YFeGe2O7 (C2/m)
functional: r2SCAN+U
bulk modulus: 117 GPa

ErScIn6 (P4/mmm, no. 123)
functional: r2SCAN+rVV10
bulk modulus: 66 GPa

BiNi2InO6 (R3)
functional: r2SCAN+rVV10
bulk modulus: 167 GPa

perovskite-type LuRh3B
functional: r2SCAN+rVV10
bulk modulus: 209 GPa

YCuGa2 (Cmmm, no. 65)
functional: r²SCAN
bulk modulus: 95 GPa

MnCo10B3 (Fm-3m, no. 225)
functional: r²SCAN
bulk modulus: 206 GPa

GeSbTe3 (R3m, no. 160)
functional: r2SCAN+rVV10
bulk modulus: 33 GPa

CrIr3 (P6_3/mmc, no. 194)
functional: r²SCAN
bulk modulus: 312 GPa

Li2CoAlO4 (C2/m)
functional: r2SCAN+rVV10
bulk modulus: 162 GPa

Nb5Ga2Sb (I4/mcm)
functional: r²SCAN
bulk modulus: 179 GPa

MoFe2B4 (Immm, no. 71)
functional: r²SCAN
bulk modulus: 261 GPa

HfNbNi6 (Pmm2)
functional: r²SCAN
bulk modulus: 213 GPa

Pd23ZnSb12Te12 (R3)
functional: r²SCAN
bulk modulus: 105 GPa

La6Zn2O10(O2) (Cm, no. 8)
functional: r²SCAN
bulk modulus: 114 GPa

Y6UO12 (R-3)
functional: r2SCAN+rVV10
bulk modulus: 151 GPa

Sr2MnNbO6 (I4/m, no. 87)
functional: r2SCAN+U
bulk modulus: 157 GPa

Zr3Te2S4 (P-3m1, no. 164)
functional: r2SCAN+rVV10
bulk modulus: 33 GPa

calcium scandate (Pnma, no. 62)
functional: r2SCAN+rVV10
bulk modulus: 161 GPa

Sr16Co7CrNb8O48 (C2/m, no. 12)
functional: r2SCAN+U
bulk modulus: 167 GPa

Ba6La2Fe4O15 (Cc, no. 9)
functional: r2SCAN+U
bulk modulus: 87 GPa

TlNi3O6 (C2/m)
functional: r²SCAN
bulk modulus: 117 GPa

ZnSnBi2 (I-42d, no. 122)
functional: r2SCAN+rVV10
bulk modulus: 42 GPa

NiB (Cmcm)
functional: r2SCAN+rVV10
bulk modulus: 284 GPa

Sc(SeO3)Cl (Pnma, no. 62)
functional: r2SCAN+rVV10
bulk modulus: 60 GPa